Computed values

Formula; System; Functional; Remark; Mean energy of the lowest minority-spin Mo d level in the conduction band (above the valence band edge) [eV]; Bottom of the lowest minority-spin Mo d level in the conduction band (above the valence band edge) [eV]; Top of the lowest minority-spin Mo d level in the conduction band (above the valence band edge) [eV]; Filling of the lowest minority-spin Mo d level in the conduction band [%]; Share on Mo of the lowest minority-spin Mo d level in the conduction band [%]
Mo-substituted rutile GeO2 (P42/mnm) ([Mo] = 7.5×10²⁰ cm⁻³, 2.08% of Ge sites); neutral dopants arranged periodically, fixed undoped r2SCAN cell, without spin-orbit interaction; r2SCAN; not checked against measurements; 3.57; 3.44; 3.67; 0.0; 78